{"formula": "C14H12ClNO2S", "sg": "P-1", "xc": "r2SCAN+rVV10", "S quadrupolar coupling constant CQ (absolute value) [MHz]": 39.1, "S NQR frequency ν_NQR (highest line) [MHz]": 21.4, "Vzz at the Cl nucleus [×10²¹ V/m²]": 34.5, "(Vxx − Vyy)/Vzz at the Cl site": 0.08, "Cl quadrupolar coupling constant CQ (absolute value) [MHz]": 68.1, "Cl NQR frequency ν_NQR (highest line) [MHz]": 34.1}
{"formula": "rhombohedral Zn3Sr2Ba2", "sg": "R-3m", "xc": "DFT (r2SCAN)", "Sr quadrupolar coupling constant CQ (absolute value) [MHz]": 23.8, "Sr NQR frequency ν_NQR (highest line) [MHz]": 3.97}
{"formula": "tetragonal AgMnSc2", "sg": "P4/mmm", "xc": "DFT (r2SCAN)", "Mn quadrupolar coupling constant CQ (absolute value) [MHz]": 20.5, "Mn NQR frequency ν_NQR (highest line) [MHz]": 6.14, "Vzz at the Ag nucleus [×10²¹ V/m²]": -6.29, "(Vxx − Vyy)/Vzz at the Ag site": 0.00}
{"formula": "orthorhombic GaSc4S2", "sg": "Cmcm", "xc": "DFT (r2SCAN)", "S quadrupolar coupling constant CQ (absolute value) [MHz]": 1.56, "S NQR frequency ν_NQR (highest line) [MHz]": 0.811}
{"formula": "orthorhombic ZrCaCsF7", "sg": "Cmcm", "xc": "DFT (r2SCAN)", "Ca quadrupolar coupling constant CQ (absolute value) [MHz]": 2.28, "Ca NQR frequency ν_NQR (highest line) [MHz]": 0.483, "Vzz at the Zr nucleus [×10²¹ V/m²]": 2.47, "(Vxx − Vyy)/Vzz at the Zr site": 0.21, "Zr quadrupolar coupling constant CQ (absolute value) [MHz]": 10.5, "Zr NQR frequency ν_NQR (highest line) [MHz]": 3.12}
{"formula": "orthorhombic ordered K1.5Na0.5S", "sg": "Ibam", "xc": "r2SCAN+rVV10", "S quadrupolar coupling constant CQ (absolute value) [MHz]": 2.47, "S NQR frequency ν_NQR (highest line) [MHz]": 1.41}
{"formula": "orthorhombic InZr2Hf3", "sg": "Cmmm", "xc": "DFT (r2SCAN)", "In quadrupolar coupling constant CQ (absolute value) [MHz]": 86.4, "In NQR frequency ν_NQR (highest line) [MHz]": 14.4}
{"formula": "tetragonal Ni3MgCa2Ge4", "sg": "P-4m2", "xc": "DFT (r2SCAN)", "Mg quadrupolar coupling constant CQ (absolute value) [MHz]": 0.232, "Mg NQR frequency ν_NQR (highest line) [MHz]": 0.069}